Calculated properties

We ran r²SCAN+rVV10 on the etch step (*O)3Si(CH3) + H2O(g) → (*O)2Si(CH3)(OH) + *OH (H2O breaking the Si-O back bond) on α-cristobalite SiO2(101) with 4.9 Si-CH3 per nm² (supercell cross-section 1.63 nm²) and found that its Si-O distance at the transition state (a bond that the reaction forms) is 1.85 Å, its O-H distance at the transition state (a bond that the reaction forms) is 1.04 Å, its scissile O–H bond length in the transition structure is 1.47 Å, its scissile Si–O bond length in the transition structure is 1.85 Å and its lower bound on the magnitude of the TS imaginary frequency is 218 cm-1.